adsorbate-free Ti(0001), surface Ti atom (bonded to 9 Ti, and to O of the adsorbate; 0.1 Å above the adsorbate-free surface's top heavy atom; one of 2 alike) beside reacted MeOH (split into CH3O (on Ti) and H (on Ti)), surface coverage 0.84 nm⁻²; RPBE ΔSCF on r2SCAN+rVV10 geometries (remark: its lab check passed, but had no case like this; other products may be lower); Ti 2p3/2 BE (vs. EF, one-point calibration to experiment): 453.80 eV; Ti 2p3/2 binding energy shift relative to the substrate peak: 0.06 eV